{"compound": "CaSi2 (calcium disilicide)", "space_group": "#166", "system": "0.2 atomic percent excess calcium", "method": "r²SCAN + dilute-defect thermodynamics", "remark": "this method missed its lab check on diffusion in compounds; a lower path may exist", "effective activation energy at 300 °C of diffusion by the Ca vacancy, formation plus migration (along c) [eV]": 7.89, "effective activation energy at 300 °C of diffusion by the Si vacancy, formation plus migration (along c) [eV]": 5.46, "effective activation energy at 300 °C of diffusion by the divacancy, formation plus migration (along c) [eV]": 5.95, "effective activation energy at 300 °C of diffusion by the Ca interstitial, formation plus migration (along c) [eV]": 5.53}